Benchmark for G-phase Hf6Co16Ge7

Lattice constant a. Measurements give 11.566 Å (Mg6Cu16Si7 type). Calculations give 11.51 Å with PBE.